Q: What does r2SCAN+rVV10 give for BeS5Se3Zn7 (P3m1, trigonal)?
A: The CBM effective mass is 0.19 m_0.

Q: What does DFT-PBEsol give for Ag2HfMg (Fm-3m, cubic)?
A: The atomic volume is 18.1 Å3/atom.

Task: estimate the LAK result for BMgNaO3 (P-1, triclinic).
Answer: computed E_g^dir 4.862 eV

Q: What does DFT-PBEsol give for Al2AsGaN2 (P3m1, trigonal) (remark: without LO-TO splitting)?
A: The maximum zone-center phonon frequency (no LO-TO splitting) is 621 cm-1.